Calculated properties

crystal, space group, theory, result
V2W3Mo3, "Immm, No. 71", r2SCAN, average volume per atom 15.1 Å3/atom
SrIn2SnO6, R3, r2SCAN, minimum tin–oxygen bond distance d_min 2.09 Å; minimum indium–oxygen bond distance d_min 2.11 Å; minimum strontium–oxygen bond distance d_min 2.39 Å
Li4Y3US8, "R-3m, No. 166", r2SCAN, calculated total gap width in the non-metallic spin channel 2.56 eV
Cu10Zn4FeGe5S20, "C2, No. 5", r2SCAN, elastic stiffness constant C46 0.6 GPa
lithium hexafluorogallate, "Pna21, No. 33", r²SCAN shifted to the HSE06 gap, photon energy at which the direct absorption coefficient reaches 1 μm⁻¹ 9.43 eV; calculated excess of the optical onset over the energy gap 0.13 eV; photon energy at which the direct absorption coefficient reaches 10 μm⁻¹ 9.81 eV; direct absorption coefficient at 589 nm 0.00 per μm; ideal solar cell efficiency for a 0.5 μm thick absorber with direct absorption only 0.0 %
CaZr(SO4)3, "R3c, No. 161", r2SCAN, electron DOS mass m_de 11 m_0; 300 K effective density of conduction-band states N_C 8.8e+20 per cm³; gap to the next-higher conduction band 0.00 eV; effective mass of holes 14 m_0; hole DOS mass m_dh 16 m_0; effective density of states at the valence band edge at 300 K 1.6e+21 per cm³
Ba2Ga2Al3, C2/m, r2SCAN, interband ε_2 at 0.5 eV 27; interband ε_2 at 0.75 eV 22; interband ε_2 at 1 eV 19; interband ε_2 at 1.25 eV 17; interband ε_2 at 1.5 eV 20; interband ε_2 at 2 eV 20
CaMg5Sn6, "Immm, No. 71", r2SCAN, "CIE L* 86; CIELAB a* (+ red, − green) 0.00; yellowness (b*) 2; C*_ab 2"
Ga27As26N, P1, r2SCAN, valence-band hole effective mass at an angle of 28° to the reciprocal axis a* 0.34 m_0; m_h* at 15° from [110] 0.43 m_0; effective mass of holes at 16° to the ab-plane normal 0.64 m_0
Ta2NbRu3, "P4/mmm, No. 123", r2SCAN, N(E_F) including spin-orbit coupling 0.56 per eV per atom; cohesive energy with SOC 6.97 eV per atom
Rb2PtBr2F4, I4/mmm, r²SCAN + spin-orbit coupling, VB spin splitting 0.00 meV; linear spin-splitting coefficient for holes 0.00 eV Å; SOC-induced conduction-band spin splitting 0.00 meV; spin-splitting coefficient α for conduction electrons 0.00 eV Å
Nb6CrGa2, "P-62m, No. 189", r2SCAN, formation energy per atom -0.14 eV per atom